formula	symmetry	functional	remark	ω_max(Γ) [cm-1]
Sc5As4Se	I4/m, #87	PET-OMat-S (machine-learned potential)	without LO-TO splitting	239
InAu2SbBi2	R3m	DFT-r2SCAN	without LO-TO splitting	128
HfW2RuO8	Cmm2, #35	PET-OMAD-S (machine-learned potential)	without LO-TO splitting	788
Pt2Pd2Ni5	C2/m, #12	EAM (force field)	without LO-TO splitting	249